Calculated properties

CaRbAt₃ (P6₃/mmc, hexagonal) | DFT (PBEsol) | cell volume per atom 47.0 Å³ per atom
ZrYSb₂ (C2/m, monoclinic) | DFT (PBEsol) | cell volume per atom 26.1 Å³ per atom